Calculated properties

Q: What does DFT-LDA give for the (110) face of Ta2WMn intermetallic (No. 225) (8.8-Å-thick slab)?
A: The net spin moment is 0.18 μB/atom.

Task: estimate the r²SCAN result for a (001)-oriented Fe surface (No. 225) (3.4-Å-thick slab) (remark: doubtful).
Answer: net spin moment 2.86 μB/atom

Q: What does r²SCAN give for the (110) surface of TiTaMnIr (F-43m) (4.3 Å film) (remark: doubtful)?
A: The net spin moment is 0.33 μB/atom.

Q: What does AM05 give for Fe4Pd4Ni5 (I4/m)?
A: The net spin moment is 1.24 μB/atom.